First-principles data

CH3CH(CH3)OH* → CH3C(CH3)OH* + H* on Mo(110) precovered with 5.3 Br/nm², surface cell area 1.12 nm² by harmonic transition-state theory on RPBE//rev-vdW-DF2 (remark: the layer rearranges into a higher form than its reference, and a lower one may exist; may be too fast, as any rise to the separated fragments isn't counted) → log10 of the reaction probability per collision from the gas (300 °C, if the layer doesn't block it) -21.2
the reaction RhH(CO)4* → Rh(CO)4* + H* on Rh(111) by harmonic transition-state theory on r²SCAN+rVV10//rev-vdW-DF2 (remark: the same calculation in rev-vdW-DF2 missed its lab check on barriers; it probably has a faster way to split; the slab's lower magnetic state isn't used) → log10 of the reaction probability per collision from the gas (300 °C) 0.0
reaction CH3CH2I* → C2H5* + I* on Ru(0001) precovered with 4.9 C2H5 per nm², surface cell area 1.02 nm² by harmonic transition-state theory on rev-vdW-DF2 (remark: this method missed its lab check on clean surfaces' barriers; the layer has a lower arrangement that the search missed; the program warned about an electronic state; the search may have missed a lower arrangement of the layer; any barrier to entering the layer is left out) → log10 of the reaction probability per collision from the gas (300 °C, if the layer doesn't block it) -0.3